compound, symmetry, functional, result
Cs2TlCl3, Immm, DFT-PBEsol, mean electron mass 0.67 m_e
Rh5Co, P4/mmm, vdW-DF2, density of states within about 0.4 eV of the Fermi level 1.407 states/eV per atom; largest spin moment on one atom 1.540 μB